crystal; system; theory; remark; log10 of the forward rate constant (s⁻¹) from the ZPE-corrected barrier at 125 °C; log10 of the forward rate constant (s⁻¹) from the ZPE-corrected barrier at 400 °C; common logarithm of the zero-point-corrected back-reaction rate in s⁻¹ at 125 °C; common logarithm of the zero-point-corrected back-reaction rate in s⁻¹ at 400 °C
missing O atom near the interface of SiO2 with 4H-SiC(11-20); 5.0 Å into the amorphous SiO2 from interface 1, total charge 0, reaction: Si-Si + H2 → Si-H + H-Si; HSE06 + transition-state theory with a kT/h prefactor; "one path at one site in one model; not checked against measurements"; -11.8; -1.5; -24.2; -8.8